First-principles data

formula, space group, case, method, remark, calculated band gap [eV], observed
C4H9NO4Te, "Pc, #7", -, HSE06+D3, -, 4.4, -
Mg5Pd4Co, "P4/mmm, #123", -, DFT-PBEsol, -, 0.0, -
Sc3As2Bi, "P63/mmc, #194", on the lattice of Sc3P2Bi, TASK, -, 0.0, -
MgLa2CrO6, "R-3, #148", -, WC, -, 0.0, -
C8H12N4, P-1, +1.2% uniaxial strain along [001], vdW-DF-cx, -, 3.0, -
CaInVF6, P312, +2% uniaxial strain along [0001], DFT-HSE06, -, 3.5, -
Sc2HfO, P63/mmc, -, MS2, -, 0.0, -
TiIr2Al5, I4/mmm, -, DFT-HSE06, -, 0.0, -
SrCd5Bi4, P-3m1, -, DFT-HSE06, -, 0.0, -
Co5Cu, "P-6m2, #187", -, HISS, -, 0.0, -
Hg2Zn2SSe3, R3m, -, MS2, -, 0.0, -
NbMoRuPt, "F-43m, #216", on the lattice of NbMoRuNi, DFT-PBEsol, -, 0.0, -
Sr2BiSbO6, "R-3, #148", -, B3PW91, -, 3.8, -
SrGa2O4 (strontium gallate), "Pnma, #62", on the lattice of CaGa2O4, MN12-SX, -, 5.5, unstrained SrGa2O4 (phase not stated): optical gap = 4.7 eV (optical absorption)
Ti6AuIn, Pm-3, at 1.5 GPa, r²SCAN+SOC, -, 0.0, -
Sn2H4O2SSe, "Pc, #7", -, optB88-vdW, -, 2.0, -
Au2SnSb, "Pmc21, #26", -, DFT-HSE06, -, 0.0, -
TiMo2S8, "P-3m1, #164", at 1 GPa, DFT (LDA), doubtful: the gap is so narrow that the bands may be crossed or inverted, 0.1, -
Cr4BC, "I422, #97", -, AM05, -, 0.0, -
Mg4MnPd5, P4/mmm, -, DFT-HSE06, not the ground state, 0.0, -
beta-BaCu2S2, -, -, PBE0, -, 1.5, "BaCu2S2 (α, Pnma): band gap = 2.3 eV"
Lu8AsP3Sb4, "I4/mmm, #139", on the lattice of Sc8AsP3Sb4, DFT-HSE06, -, 0.0, -
La4ScSbSe2, P2/m, -, DFT-HSE06, -, 0.0, -
MgMoF6, "P-31c, #163", -0.8% biaxial strain in the (0001) plane, DFT-HSE06, -, 2.2, -